- cubic UV2 (Fd-3m, No. 227), neutral U vacancy (Vac_U), supercell of 24 atoms, under vanadium-rich conditions: TPSS (remark: doubtful: it includes the strain energy of another functional's geometry) defect formation energy 5.32 eV
- orthorhombic MnCo2Pt5 (Fmm2, No. 42): DFT (PBEsol) computed band gap 0.00 eV
- monoclinic Sc2Ag2SnS6 (C2/m, No. 12): DFT (r2SCAN) lattice constant a 6.443 Å, lattice constant b 11.23 Å, lattice constant c 6.668 Å
- triclinic Ti2Sn3S6Se4 (P-1, No. 2), Cl atom occupying a S lattice site (ClS) (next to 1 Ti), 1 out of 12: rVV10 substitution energy -1.22 eV
- cubic KTlLiRhF6 (F-43m, No. 216): SevenNet-0 (machine-learned potential) transverse speed of sound in a polycrystal 1.621 km/s, elastic Debye temperature 224.1 K
- rhombohedral Au3CuSn3 (R-3, No. 148): DFT (r2SCAN) bulk modulus 63 GPa
- monoclinic Ca4BiSb3O14 (C2/m, No. 12): hybrid DFT (HSE06) energy of formation -2.09 eV per atom
- tetragonal Cu7GaSi2 (I4/mmm, No. 139), (100) facet, 7.9 Å slab: DFT (PBEsol) (remark: doubtful: the cells may differ in a second way, such as a distortion that only some of them made, so their differences needn't come from the stated change) surface energy 1.20 J/m²
- Mn2Pd3 (I4/mmm): DFT (PBEsol) (remark: not the ground state) lowest optical phonon at the zone centre (negative if imaginary) 112.8 cm⁻¹
- monoclinic BaCuCrTe3 (P2_1/m, No. 11): r2SCAN+rVV10 largest spin moment on one atom 3.347 μB
- HfPdAu2 (Pmmn), (001) surface, 20.0 Å film: MS0 (remark: doubtful: it includes the strain energy of another functional's geometry) surface energy 1.50 J/m²
- tetragonal Si4CGe3 (I-42m, No. 121), (100) facet, 13.1 Å slab: DFT (PBEsol) work function 4.86 eV
- TaPt (P4/mmm), (110) surface, 9.9 Å film: BEEF-vdW work function 4.67 eV
- monoclinic Ba3STeSe (P2/m, No. 10): SevenNet-0 (machine-learned potential) shear modulus (Hill average) 16.54 GPa, Young's modulus (Hill average) 43.15 GPa, Poisson's ratio (Hill average) 0.305, longitudinal speed of sound in a polycrystal 3.523 km/s, transverse speed of sound in a polycrystal 1.867 km/s, elastic Debye temperature 184.9 K
- tetragonal MnFe4Al3 (P4/mmm, No. 123), Cd atom occupying an Al lattice site (CdAl) (8-fold site), 1 out of 12: DFT (PBEsol) (remark: doubtful) density of states within about 0.4 eV of the Fermi level 1.043 states/eV per atom, spin polarisation near the Fermi level -10.34 %, net spin moment of the cell 22.03 μB
- tetragonal BaLa2FeS5 (I4/mcm, No. 140), neutral Fe vacancy (VFe), 36-atom supercell: r2SCAN+rVV10 net spin moment of the cell 14 μB, largest spin moment on one atom 3.581 μB
- monoclinic Rb3FeO3 (C2/m, No. 12), Ni atom occupying a Fe lattice site (NiFe), 1 out of 4: DFT (PBEsol) substitution energy 1.87 eV
- monoclinic Cs2Po5 (C2/m, No. 12), (001) facet, 5.3 Å slab: hybrid DFT (HSE06) (remark: doubtful: it includes the strain energy of another functional's geometry) surface energy 0.13 J/m²
- monoclinic CoFCl (P2_1/m, No. 11), sheet, 2 layers thick: r2SCAN+rVV10 cleavage energy 0.21 J/m²
- trigonal Ba2NH (P-3m1, No. 164): hybrid DFT (HSE06) elastic constant C44 14.78 GPa, Poisson's ratio (Hill average) 0.266, longitudinal speed of sound in a polycrystal 3.334 km/s, transverse speed of sound in a polycrystal 1.882 km/s, elastic Debye temperature 219.0 K
- Sn2TiO4 (P42/mbc), Lu substituting for Ti, 1 in 4: LAK (remark: doubtful: it includes the strain energy of another functional's geometry) substitution energy 0.29 eV
- rhombohedral Ba6RhPd2Au (R3, No. 146), neutral N interstitial defect (N_i), 30-atom supercell: DFT (PBEsol) density of states within about 0.4 eV of the Fermi level 0.573 states/eV per atom
- hexagonal La3HfBi5 (P6_3/mcm, No. 193), Nb atom occupying a Hf lattice site (NbHf), 1 out of 4: DFT (r2SCAN) (remark: doubtful) density of states within about 0.4 eV of the Fermi level 0.304 states/eV per atom
- tetragonal TaRuCo2 (I4/mmm, No. 139), (100) facet, 9.2 Å slab: DFT (r2SCAN) work function 4.49 eV
- HfTi2N3 (P4/nmm), S substituting for N (next to 6 Ti), 1 in 24: OFR2 density of states within about 0.4 eV of the Fermi level 0.394 states/eV per atom
- tetragonal In2TeS4 (I4/m, No. 87): PET-OMat-S (machine-learned potential) volume 28.2 Å³ per atom
- Cd2Zn5Te7 (R3m), Tl substituting for Cd (site 1 of 2), 1 in 6: DFT (PBEsol) (remark: doubtful) net spin moment of the cell 0.333 μB, largest spin moment on one atom 0.057 μB
- orthorhombic ordered BeAg2Si0.5Ge0.5Te4 (Amm2, No. 38): DFT (r2SCAN) (remark: doubtful: it includes the strain energy of another functional's geometry) energy of formation -0.14 eV per atom
- tetragonal Cs3GeF7 (P4/mbm, No. 127): hybrid DFT (HSE06) computed widest gap near the Fermi level 6.875 eV, computed gap between filled and empty levels 6.875 eV
- trigonal Ba2NiF6 (P-3m1, No. 164): DFT (PBEsol) shear modulus (Hill average) 34.55 GPa, Young's modulus (Hill average) 90.56 GPa, elastic constant C11 127.5 GPa, elastic constant C12 54.11 GPa, elastic constant C13 58.43 GPa, elastic constant C33 119.8 GPa
- PtZn3, (100) film, approx. thickness 8 Å, Pd instead of the outermost Pt: HISS (remark: doubtful) density of states within about 0.2 eV of the Fermi level 0.220 states/eV per atom
- tetragonal Ta2NbW5 (P-4m2, No. 115), Ti atom occupying a Nb lattice site (TiNb), 1 out of 4: DFT (r2SCAN) substitution energy 0.11 eV